Q: What does rev-vdW-DF2 give for NiI2 adsorbed on the (010) surface of NiSi with mixed Ni/Si termination (lattice parameters b < a < c)?
A: The shortest Ni–Si bond length between adsorbate and surface is 2.20 Å, the shortest Ni(adsorbate)–Ni(surface) bond length is 2.56 Å, the shortest I–Ni bond length between adsorbate and surface is 2.69 Å and the r_max(Ni–I), adsorbate-internal bonds is 2.52 Å.

Task: estimate the LAK on r2SCAN geometries result for an O atom (bonded to 2 In, 1 Ga and 1 Zn; 3.68 Å from the defect) at interstitial H (charge -1; as a hydroxyl; nearest metals Ga at 2.4 Å, Ga at 2.6 Å, Ga at 2.6 Å, Zn at 2.7 Å and Zn at 2.8 Å) in a-In–Ga–Zn–O with cation ratio In:Ga:Zn = 1:1:4 (remark: such values missed their lab check; a learned potential made the glass; it may ionize in a larger cell; metals trap two of the electrons, and in HSE06 such forms are almost never as stable as charge +1; includes a lasting rearrangement of the glass).
Answer: ¹⁷O quadrupole coupling C_Q (eQV_zz/h) -1.74 MHz

Task: estimate the HSE06 on r2SCAN+rVV10 geometries result for γ-InSe (R3m) with P on 6.25% of the Se sites (1.1×10²¹ cm⁻³) (bulk layered crystal, periodic array of neutral dopants, site beside 3 In (in its layer's lower half, along z), at the undoped r2SCAN+rVV10 lattice, site symmetry 3m, no spin-orbit coupling) (remark: not checked against measurements; another form is close in energy, and other methods may prefer it).
Answer: dopant scattering strength for holes 0.61 eV from the band edge at scattering vector 0.37 Å⁻¹, as rms matrix element times cell volume 250 eV Å³

Task: estimate the DD-r2SCAN result for the complex formed by a F atom occupying an O lattice site and a Si atom occupying an Y lattice site (FO–SiY) in cubic Y2O3 (in its lowest form at each charge) (remark: not checked against measurements).
Answer: minimum principal component of the elastic dipole tensor for q = 0 (positive = expansive) -10.2 eV, intermediate eigenvalue of the elastic dipole tensor in charge state 0 (positive for lattice expansion) -5.7 eV and elastic dipole tensor, max. principal value (q = 0, > 0 for expansion) 8.4 eV